Calculations on C3H3BrO2 in #36 (P = 4 GPa) with r2SCAN+D3(BJ) yield a strong-absorption onset (α = 10 μm⁻¹) of 2.969 eV, a R(589 nm) of 13.93 %, an optical constant n at 589 nm of 2.191, an imaginary part of the refractive index at 589 nm of 0.000, an optical constant n at 193 nm of 1.904 and an imaginary part of the refractive index at 193 nm of 0.796.
With DD-PBE0, we obtain for Al2SbP in I-42d (at 1 GPa) a strong-absorption onset (α = 10 μm⁻¹) of 2.833 eV, a R(589 nm) of 29.31 %, an optical constant n at 589 nm of 3.356, an imaginary part of the refractive index at 589 nm of 0.125, an optical constant n at 193 nm of 1.335 and an imaginary part of the refractive index at 193 nm of 2.631.
With rSCAN, we obtain for CdNa2Br4 in #65 (-0.75% strain applied along the [001] axis) a strong-absorption onset (α = 10 μm⁻¹) of 4.680 eV, a R(589 nm) of 9.075 %, an optical constant n at 589 nm of 1.862, an imaginary part of the refractive index at 589 nm of 0.000, an optical constant n at 193 nm of 2.346 and an imaginary part of the refractive index at 193 nm of 0.471.
With HISS, we obtain for Bi2LaO4Cl in #123 a strong-absorption onset (α = 10 μm⁻¹) of 4.534 eV, a R(589 nm) of 14.40 %, an optical constant n at 589 nm of 2.223, an imaginary part of the refractive index at 589 nm of 0.000, an optical constant n at 193 nm of 2.936 and an imaginary part of the refractive index at 193 nm of 1.040.
Calculations on BiCs6SbTe6 in #160 with r2SCAN meta-GGA yield a strong-absorption onset (α = 10 μm⁻¹) of 2.527 eV, a R(589 nm) of 22.62 %, an optical constant n at 589 nm of 2.781, an imaginary part of the refractive index at 589 nm of 0.283, an optical constant n at 193 nm of 1.277 and an imaginary part of the refractive index at 193 nm of 1.534.
Calculations on CsRbLa2O4 in P-6m2 (-1% uniaxial strain along [1-100]) with DD-RSH-CAM yield a strong-absorption onset (α = 10 μm⁻¹) of 6.643 eV, a R(589 nm) of 8.668 %, an optical constant n at 589 nm of 1.835, an imaginary part of the refractive index at 589 nm of 0.000, an optical constant n at 193 nm of 2.262 and an imaginary part of the refractive index at 193 nm of 0.095.
Calculations on MgBaNH in #186 with DFT (PBEsol) yield a strong-absorption onset (α = 10 μm⁻¹) of 2.103 eV, a R(589 nm) of 33.69 %, an optical constant n at 589 nm of 3.702, an imaginary part of the refractive index at 589 nm of 0.474, an optical constant n at 193 nm of 2.036 and an imaginary part of the refractive index at 193 nm of 1.233.
Calculations on Zn2PtPd2O8 in #12 with r2SCAN meta-GGA yield a strong-absorption onset (α = 10 μm⁻¹) of 1.951 eV, a R(589 nm) of 31.62 %, an optical constant n at 589 nm of 3.430, an imaginary part of the refractive index at 589 nm of 0.664 and an optical constant n at 193 nm of 1.070.